| Formula | Symmetry | System | Method | Remark | Result | lab value |
|---|---|---|---|---|---|---|
| W3GeSi5 | Imm2 | (010) surface, 4.9 Å film | PET-MAD-S 1.6 (machine-learned potential) | - | surface energy 2.8 J/m2 | - |
| ordered Cd0.5Zn0.5SnO3 | R3 | point defect Cu_Cd, 1 in every 4 substituted | LDA+U | - | net spin moment of the cell 1 μB; largest spin moment on one atom 0.581 μB | - |
| germanium disulfide | P4_2/nmc | isolated sheet, 2-layer | HSE06@PBE | - | calculated smallest direct gap 2.583 eV | - |
| ordered W0.75Mo0.25S1.75Se0.25 | P3m1 | neutral point defect Se_i, 48-atom supercell, referenced to the pure elements | optB88-vdW | doubtful: it includes the strain energy of another functional's geometry | formation energy 3.8 eV | - |
| orthorhombic CaCl2 | Pnnm | - | DFT-PBEsol | - | calculated widest gap near the Fermi level 5.319 eV; calculated gap between filled and empty levels 5.319 eV | band gap 10.5 eV (single crystal, XPS and quantum yield) |
| AlB2-type magnesium diboride | - | - | DFT (r2SCAN) | - | density of states within about 0.4 eV of the Fermi level 0.202 states/eV per atom | - |
| MoNi | P4/mmm | - | DFT-PBEsol | - | volume 13 Å³/atom | - |
| Y5In3O12 | P1 | - | DFT (LDA) | doubtful: it includes the strain energy of another functional's geometry | energy of mixing from In2O3 and Y2O3 in the Pbcn structure 5.807 meV/atom | - |
| TiGa3 | Pm-3m | (111) surface, 4.5 Å film | DFT (r2SCAN) | - | work function 4.3 eV | - |
| ordered In0.5Al0.5P0.5Sb0.5 (11-20) | R3m | d_slab = 10.8 Å | HSE06@PBE | - | calculated smallest direct gap 1.415 eV | - |
| ordered Ga0.6Al0.4P0.2As0.8 | R3m | point defect S_As (site 4 of 4), doped with 6.25% sulfur | DFT (r2SCAN) | - | lattice constant a 3.983 Å; lattice constant c 48.57 Å; mean distance from the doped site to its 4 nearest neighbours 2.463 Å; change in volume per atom -0.189 % | - |
| TiCuAl4 | I-4m2 | neutral point defect V_Ti, 24 atoms per supercell | DFT-PBE | - | density of states within about 0.4 eV of the Fermi level 0.409 states/eV per atom | - |
| NaLiNb2O6 | R3 | neutral Na-on-Nb antisite (site 2 of 2), 40-atom cell, from the pure elements | PET-OMat-S (machine-learned potential) | - | formation energy 11.5 eV | - |
| ordered Mg0.2Cd0.8Se0.4Te0.6 (100) | I-4m2 | d_slab = 6.7 Å | MACE-MPA-0 (machine-learned potential) | - | surface energy 0.2 J/m2 | - |
| NiCdSb4 (001) | P2_1/c | d_slab = 9.9 Å | DFT-PBE | - | work function 4.1 eV | - |
| antimony trisulfide | - | isolated sheet | DFT-PBEsol | - | lattice constant a 3.770 Å; lattice constant b 13.88 Å; mean distance to the nearest neighbour 2.490 Å; height between the outermost atoms 6.580 Å; mean distance from S to its nearest neighbour 2.495 Å | - |